DFT (PBEsol) run on InGaO3 in Pcca (remark: doubtful) finished: mean electronic relative permittivity = 4.825, long-wavelength refractive index (mean over directions) = 2.197
DFT (r2SCAN) run on Fe2CoGe in P4/mmm (remark: without LO-TO splitting) finished: top optical phonon = 279 cm⁻¹
CHGNet 0.3.0 (machine-learned potential) run on Heusler Co2MnSb in Fm-3m, at 1.5 GPa finished: lowest optical phonon at the zone centre (negative if imaginary) = 86.89 cm⁻¹
r²SCAN50 run on AlScPAs in Cc, no. 9 finished: theoretical smallest direct gap = 4.399 eV
r²SCAN+SOC run on Al2WV3C2 in P3m1, no. 156 finished: energy of formation = -0.48 eV per atom
DFT (LDA) run on AlAg5 in P4/mmm, no. 123, uniaxial [100] strain of +1.5% finished: theoretical band gap = 0.00 eV
LDA (VWN) run on MgVI4 in R-3m finished: theoretical band gap = 0.82 eV
DFT (PBEsol) run on Pt2CoAl3 in P4/mmm finished: elastic constant C33 = 242.6 GPa, elastic constant C44 = 91.03 GPa, Poisson's ratio (Hill average) = 0.348, longitudinal speed of sound in a polycrystal = 5.139 km/s, transverse speed of sound in a polycrystal = 2.484 km/s, elastic Debye temperature = 351.1 K
DFT (r2SCAN) run on MnInSn in Pmmm finished: net moment = 0.00 μB per atom
DFT (PBEsol) run on VZrSnSe6 in R3 (remark: doubtful: it includes the strain energy of another functional's geometry) finished: energy of formation = -0.68 eV per atom
DFT (r2SCAN) run on La2AgC3O9F in P-6m2, no. 187 finished: static permittivity = 10.8
DFT (PBEsol) run on LaZrZn2Sb2 in P-3m1 finished: resistivity times mean free path, ρλ (in the basal plane) = 16.23 10⁻¹⁶ Ω m², resistivity times mean free path, ρλ (along c) = 16.70 10⁻¹⁶ Ω m², Poisson's ratio (Hill average) = 0.361, longitudinal speed of sound in a polycrystal = 3.725 km/s, transverse speed of sound in a polycrystal = 1.736 km/s, elastic Debye temperature = 206.4 K
PET-MAD-S 1.6 (machine-learned potential) run on Mo3Nb2Ta in Amm2, no. 38 finished: volume = 16.8 Å³ per atom
DD-RSH-CAM run on HgP2 in Pna21 finished: theoretical smallest direct gap = 1.960 eV
hybrid DFT (HSE06) run on GaAlLa2 in Pm, no. 6 finished: theoretical band gap = 0.00 eV
rVV10 run on WSCl4 in P-1, no. 2 finished: energy of formation = -1.02 eV per atom